We ran DFT (r2SCAN) on α-LiFeO2-type lithium indate and found that its position of the hole polaron level relative to the valence band edge is 1.34 eV and its hole self-trapping energy is 0.25 eV.